Calculated properties

GaCdBi2 (space group #225) / HSE12s+SOC / volume 27.2 Å³/atom
C11H8BrN3O (space group #2), under 1 GPa / MN15-L / calculated band gap 2.55 eV